compound & space group & case & method & remark & result \\
\hline
ordered In$_{0.5}$Al$_{0.5}$P & P$\bar{4}$m2, tetragonal & Si at an interstitial site & DFT (r2SCAN) & - & QTAIM charge of the Si atom with the defect in the +3 charge state 1.42 e; QTAIM charge of the Si atom with the defect in the +2 charge state 0.88 e; QTAIM charge of the Si atom with the defect in the 0 charge state 0.68 e; QTAIM charge of the Si atom with the defect in the -1 charge state 0.66 e; QTAIM charge of the Si atom with the defect in the -2 charge state 0.56 e \\
clean AlSb(110) surface & - & neutral Si atom on Sb's site, A = 1.61 nm² per surface cell & r²SCAN+rVV10 & - & Si Bader charge, top atomic layer -1.78 e; Bader atomic charge of Si in layer 2 -2.21 e; net Bader charge on the Si atom in the third atomic layer -2.23 e; Bader charge of the Si atom in the fourth atomic layer -2.24 e; Bader charge of Si in the sixth atomic layer -2.25 e \\
ordered Mg$_{0.25}$Zn$_{0.75}$Se & P$\bar{4}$3m, cubic & Si on the Zn site, alloy with an ordered atomic arrangement & DFT (r2SCAN) & this charge state isn't settled & QTAIM charge of the Si atom with the defect in the +2 charge state 2.18 e; QTAIM charge of the Si atom with the defect in the 0 charge state 0.85 e \\